[hybrid DFT (HSE06)] O site occupied by H in a stack of amorphous HfO2 between two TiN(001) contacts, 8.3 Å from the electrode's outer plane at interface 1, in the amorphous HfO2, at a site bonded to 3 Hf, 8.6×10¹³ per cm² (remark: one site in one model; includes a wider rearrangement of the stack; not checked against measurements): defect formation energy at the electrode Fermi level, referenced to H2 and O2 molecules = 5.24 eV
[DFT (PBEsol)] B_i in a-HfO2/a-SiO2 between TiN(001) electrodes (+1.7 O/nm²), 1.5 Å from the electrode's outer plane at interface 1 (with the amorphous HfO2), 8.6×10¹³ per cm² (remark: one site in one model; includes a wider rearrangement of the stack; not checked against measurements): formation energy at the electrode's Fermi level (against α-rhombohedral B) = 0.80 eV